Calculated properties

GGA-PBE run on ScAlN2 (space group P4/mmm), biaxially strained by +3% in the (100) plane (remark: doubtful) finished: average high-frequency dielectric constant = 9.458, directionally averaged long-wavelength refractive index = 3.075